{"compound": "bare TiN(100) surface", "system": "reaction BuNH2 → C4H10N* + H* (by C-H scission, with the H going to the surface's N; BuNH2 = butylamine), supercell area of 1.16 nm²", "method": "RPBE//r²SCAN+rVV10", "remark": "not checked against measurements", "reaction energy (from the separated reactants to the adsorbed products) [eV]": 1.50}
{"compound": "amorphous indium gallium oxide with an atomic In:Ga ratio of 3:1", "system": "In atom (bonded to 6 O; 2.61 Å from the defect) at interstitial H (charge -1; as a hydroxyl; nearest metals In at 2.6 Å, In at 2.6 Å, In at 2.7 Å, Ga at 2.8 Å and Ga at 2.9 Å)", "method": "LAK on r²SCAN geometries", "remark": "such values missed their lab check, which had only other elements; a learned potential made the glass; it may ionize in a larger cell; metals trap two of the electrons, and in HSE06 such forms are almost never as stable as charge +1", "quadrupole coupling C_Q of ¹¹⁵In [MHz]": 58}
{"compound": "Y-doped wurtzite Al₀.₇₅Sc₀.₂₅N with Y on 4.17% of cation sites", "system": "0 GPa, one Al₃₄Sc₁₂Y₂N₄₈ quasirandom supercell, lowest of the unconstrained ferroelectric switching paths found, 48 formula units", "method": "PBEsol", "remark": "not checked against measurements", "switching barrier [meV per formula unit]": 67.1}
{"compound": "a-InGaZnO (In:Ga:Zn = 1:2:1)", "system": "O atom (bonded to 2 Ga and 1 Zn; 3.73 Å from the defect) at an O vacancy (charge +2; the missing O was bonded to 2 Ga and 1 Zn; nearest metals Zn at 2.2 Å, Ga at 2.3 Å, Ga at 2.6 Å, Zn at 3.3 Å and Zn at 3.5 Å)", "method": "LAK on r²SCAN geometries", "remark": "such values missed their lab check; a learned potential made the glass", "quadrupole coupling C_Q of ¹⁷O [MHz]": 5.66}
{"compound": "H-terminated Si₀.₅Ge₀.₅(100)-(2×1) (one H per dimer atom)", "system": "C atom (in C5H9O2; bonded to 2 C and O) of reacted acetylacetone (enol) (turned into C5H9O2 (with H from the slab, on Si)), areal coverage of 0.82 per square nanometer", "method": "PBEsol ΔSCF on r²SCAN+rVV10 geometries", "remark": "not checked against measurements; one random arrangement of the alloy; other products may be lower", "core-level C 1s binding-energy shift (relative to C bonded to O and 2 C in gaseous Hacac, 1.25, 1.43 and 1.50 Å from its heavy neighbours) [eV]": -2.18}
{"compound": "chlorine-terminated germanium (111) with one Ge-Cl bond per top-layer atom", "system": "etch step (*Ge)3GeCl + HF(g) → (*Ge)2GeClF + *GeH (HF breaking the Ge-Ge back bond), in-plane cell area of 1.25 nm²", "method": "HSE06-D3(BJ)//r²SCAN+rVV10", "remark": "not checked against measurements", "adsorption energy before reaction (negative if bound) [eV]": -0.13, "reaction energy (from the separated reactants to the product) [eV]": 1.15}
{"compound": "Co at the Σ5 (001) twist grain boundary in fcc Rh", "system": "1.38 solute atoms per nm²", "method": "RPBE", "remark": "the same calculation in r2SCAN missed its lab check", "segregation energy from its most stable site in bulk Rh (negative if bound) (most stable site) [eV]": -0.11}
{"compound": "wurtzite gallium(III) nitride", "system": "complex of substitutional As on the N site and substitutional As on the N site, lowest-energy configuration for each charge state", "method": "DD-r²SCAN", "remark": "not checked against measurements", "lowest principal value of the elastic dipole (positive if it expands the crystal) (charge +2, Fermi level at the valence band top) [eV]": 25.2, "middle principal value of the elastic dipole (positive if it expands the crystal) (charge +2, Fermi level at the valence band top) [eV]": 47.9, "highest principal value of the elastic dipole (positive if it expands the crystal) (charge +2, Fermi level at the valence band top) [eV]": 51.3}